1. Au2InGa2 (P63/mmc): RPBE + Boltzmann transport (remark: the same calculation in r2SCAN missed its lab check) a-axis phonon-limited resistivity at 373 K 19.6 μΩ cm, electrical resistivity due to phonon scattering at 373 K, current along c 35.5 μΩ cm, phonon-limited electrical resistivity at 373 K, averaged over directions 23.0 μΩ cm
2. tetragonal ZrNi2Al5 (I4/mmm, #139): r2SCAN+SOC + Boltzmann transport (remark: the same calculation in r2SCAN missed its lab check) a-axis phonon-limited resistivity at 373 K 14.4 μΩ cm, electrical resistivity due to phonon scattering at 373 K, current along c 33.3 μΩ cm, phonon-limited electrical resistivity at 373 K, averaged over directions 17.8 μΩ cm
3. AuCd-type MoIr: r2SCAN + Boltzmann transport (remark: this method missed its lab check; the phonons aren't converged) a-axis phonon-limited resistivity at 373 K 14.4 μΩ cm, phonon-limited electrical resistivity along b at 373 K 14.6 μΩ cm, electrical resistivity due to phonon scattering at 373 K, current along c 14.6 μΩ cm, phonon-limited electrical resistivity at 373 K, averaged over directions 14.6 μΩ cm
4. Y2Rh3Ge (R-3m): RPBE + Boltzmann transport (remark: the same calculation in r2SCAN missed its lab check) a-axis phonon-limited resistivity at 373 K 56.9 μΩ cm, electrical resistivity due to phonon scattering at 373 K, current along c 22.6 μΩ cm, phonon-limited electrical resistivity at 373 K, averaged over directions 37.8 μΩ cm
5. Ni3Sn-type MoRh3: r2SCAN + Boltzmann transport (remark: this method missed its lab check) a-axis phonon-limited resistivity at 373 K 25.3 μΩ cm, electrical resistivity due to phonon scattering at 373 K, current along c 24.8 μΩ cm, phonon-limited electrical resistivity at 373 K, averaged over directions 25.1 μΩ cm
6. hexagonal WRh3 (P63/mmc, #194): r2SCAN+SOC + Boltzmann transport (remark: the same calculation in r2SCAN missed its lab check) a-axis phonon-limited resistivity at 373 K 30.8 μΩ cm, electrical resistivity due to phonon scattering at 373 K, current along c 26.0 μΩ cm, phonon-limited electrical resistivity at 373 K, averaged over directions 29.0 μΩ cm
7. θ-CuGa2 (P4/mmm): RPBE + Boltzmann transport (remark: the same calculation in r2SCAN missed its lab check) a-axis phonon-limited resistivity at 373 K 10.8 μΩ cm, electrical resistivity due to phonon scattering at 373 K, current along c 12.9 μΩ cm, phonon-limited electrical resistivity at 373 K, averaged over directions 11.5 μΩ cm
8. hexagonal V2GaC (P63/mmc, #194): RPBE + Boltzmann transport (remark: the same calculation in r2SCAN missed its lab check) a-axis phonon-limited resistivity at 373 K 23.6 μΩ cm, electrical resistivity due to phonon scattering at 373 K, current along c 48.9 μΩ cm, phonon-limited electrical resistivity at 373 K, averaged over directions 28.5 μΩ cm
9. hexagonal LuPdIn (P-62m, #189): r2SCAN+SOC + Boltzmann transport (remark: the same calculation in r2SCAN missed its lab check) a-axis phonon-limited resistivity at 373 K 71.4 μΩ cm, electrical resistivity due to phonon scattering at 373 K, current along c 32.9 μΩ cm, phonon-limited electrical resistivity at 373 K, averaged over directions 51.4 μΩ cm
10. 211 MAX phase Nb2AlC: PBEsol + Boltzmann transport (remark: the same calculation in r2SCAN missed its lab check) a-axis phonon-limited resistivity at 373 K 16.0 μΩ cm, electrical resistivity due to phonon scattering at 373 K, current along c 70.7 μΩ cm, phonon-limited electrical resistivity at 373 K, averaged over directions 21.5 μΩ cm
11. B19 AuCd: r2SCAN+SOC + Boltzmann transport (remark: the same calculation in r2SCAN missed its lab check) a-axis phonon-limited resistivity at 373 K 10.6 μΩ cm, phonon-limited electrical resistivity along b at 373 K 13.1 μΩ cm, electrical resistivity due to phonon scattering at 373 K, current along c 12.9 μΩ cm, phonon-limited electrical resistivity at 373 K, averaged over directions 12.1 μΩ cm
12. tetragonal Ta2Be (I4/mcm, #140): r2SCAN + Boltzmann transport (remark: this method missed its lab check; the mean free path is too short for Boltzmann transport to be reliable) a-axis phonon-limited resistivity at 373 K 47.1 μΩ cm, electrical resistivity due to phonon scattering at 373 K, current along c 29.5 μΩ cm, phonon-limited electrical resistivity at 373 K, averaged over directions 39.3 μΩ cm